crystal & symmetry & functional & remark & elastic Debye temperature [K] \\
\hline
ordered InSb0.75As0.25 & P-43m & GGA-PBE & doubtful: the k-mesh, or the interpolation on it, may be too coarse & 162.5 \\